zinc-blende gallium arsenide (space group F-43m), vanadium on the Ga site, charge -1, spin 3/2, about C3v symmetry
functional: PBEsol on HSE06 geometries
total net spin on arsenic atoms: 0.15 electrons
total net spin on gallium atoms: 0.34 electrons
total net spin on vanadium atoms: 2.50 electrons